Computed values

RPBE on rescaled r2SCAN geometries predicts that a free-standing (0001) slab, 1.3 nm thick, of TaN in #187 (9 atomic layers, both faces Ta-terminated, with 6.7 F atoms/nm² adsorbed in an ordered layer on the top face) (remark: this method missed its lab check on elements' work functions) has an average work function of the top and bottom surfaces of 4.62 eV. PBEsol on rescaled r2SCAN geometries gives a free-standing 1.19 nm thick (111) film of Au in Fm-3m (5 atomic layers, with 6.8 F atoms/nm² adsorbed in an ordered layer on the top face) (remark: this method missed its lab check on elements' work functions) an average work function of the top and bottom surfaces of 6.18 eV. rev-vdW-DF2 predicts that an adlayer of Me-amd on Al-terminated NiAl(100) (1.49 nm² cell, Me-amd: N,N'-dimethylacetamidinate) has a work function at a coverage of 2.7 per nm² of 2.04 eV, a mean Bader charge per adsorbate at 2.7 per nm² of -1.03 e, a work function at a coverage of 3.3 per nm² of 1.78 eV, a mean Bader charge per adsorbate at 3.3 per nm² of -1.04 e, a work function at a coverage of 4.0 per nm² of 1.75 eV and a mean Bader charge per adsorbate at 4.0 per nm² of -1.04 e. PBEsol on rescaled r2SCAN geometries predicts that an isolated [0001] wire in vacuum, 0.97 nm in diameter, of Pt<sub>2</sub>Al<sub>3</sub> in #164 (24 atoms per repeat, as Al14Pt10) (remark: this method missed its lab check on elements' work functions) has a work function of 4.65 eV. RPBE on rescaled r2SCAN geometries predicts that a free-standing 1.21 nm thick (110) film of Rh in Fm-3m (9 atomic layers, with 9.8 H atoms/nm² adsorbed in an ordered layer on the top face) (remark: this method missed its lab check on elements' work functions) has an average work function of the top and bottom surfaces of 4.94 eV. PBEsol gives a free-standing (111) slab, 3 nm thick, of Co in #225 (15 atomic layers) (remark: this method missed its lab check on elements' work functions) a work function of 5.18 eV. rev-vdW-DF2 gives O atoms adsorbed on the η2-phase CuAl (001) surface, Al/Cu-terminated, in the b < c < a cell setting (1.23 nm² cell) (remark: the surface itself rearranges; at best metastable in rev-vdW-DF2; lies above a mixture of thinner and denser layers in rev-vdW-DF2) a work function at a coverage of 6.5 per nm² of 5.24 eV and a mean Bader charge per adsorbate at 6.5 per nm² of -1.64 e.